First-principles data

At the GGA-PBEsol level, O-doped wurtzite Al0.75Sc0.25N with O on 6.25% of anion sites and charge-compensating vacancies on 2.08% of cation sites ((0001) film, -3% epitaxial strain, one Al35Sc12N45O3 SQS supercell) (remark: the same calculation in r2SCAN+rVV10 missed its lab check) shows an electromechanical coupling coefficient k_t² of 6.1 %. At the DFT-LDA level, wurtzite Zn0.67Mg0.33O:Hf with 2.08% cation-site substitution and 2.08% of cation sites vacant for charge compensation (0 GPa, Zn30Mg16HfO48 quasirandom supercell, single configuration) (remark: not checked against measurements) shows an electromechanical coupling coefficient k_t² of 20.9 %. According to r²SCAN, wurtzite GaN with Y on 33.3% of the cation sites ((0001) film at -2% biaxial strain, one quasi-random Ga32Y16N48 cell) (remark: not checked against measurements) has an electromechanical coupling coefficient k_t² of 5.0 %. According to HSE, wurtzite AlN co-doped with Mg (25% of cation sites) and Ta (12.5% of cation sites) (0 GPa, Al30Mg12Ta6N48 quasirandom supercell, single configuration) (remark: the same calculation in r2SCAN+rVV10 missed its lab check) has an electromechanical coupling coefficient k_t² of 15.4 %.